Calculated properties

crystal & case & functional & remark & ground-state q$_{Bader}$(Ge) [e] \\
\hline
bare Ge(100) p(2×2) surface with tilted dimers & surface Ge atom (bonded to 2 Ge, and to O of the adsorbate; 0.8 Å below the adsorbate-free surface's top heavy atom) beside adsorbed atomic O, coverage 0.78 per nm² & r2SCAN on r2SCAN+rVV10 geometries & a bond of the surface opens & 0.74 \\